DFT results

formula	space group	method	result
Y5In2Ga2	Cmce, no. 64	r2SCAN	volume 26.8 Å³ per atom
Y2NiRh	P21/m, no. 11	r2SCAN	width of hyperbolic range 0.00 eV; mean interband ε2 from 800 to 2500 nm 25
Cu5Au2Si	I4/mmm, no. 139	r2SCAN	reflectance (450 nm) 53 %; reflectance (550 nm) 59 %; reflectance (633 nm) 70 %; reflectance (650 nm) 71 %
Gd6NpO12	R-3, no. 148	r2SCAN	net moment 0.05 μB per atom
Ni2Pd4Zn	C2/m, no. 12	r2SCAN	volume 13.6 Å³ per atom
Pd6CuAg2	C2/m, no. 12	r2SCAN	nearest neighbours (Pd–Pd) 2.67 Å; nearest neighbours (Pd–Cu) 2.68 Å; nearest neighbours (Ag–Ag) 2.78 Å
Ti6MoNi5	Immm	r2SCAN	mean Bader basin volume (Ti) 10.2 Å³; mean Bader basin volume (Mo) 20.0 Å³; mean Bader basin volume (Ni) 16.8 Å³
C8H8Cu2Mo4N4O13	P-1, no. 2	r2SCAN+rVV10	hole mass (along b) 23 m_e